Calculated properties

Ni₂Ge₃O₈ [C2/m, #12], (110) surface plane, 9.8 Å film | DFT (r2SCAN) | magnetization M 0.31 μB/atom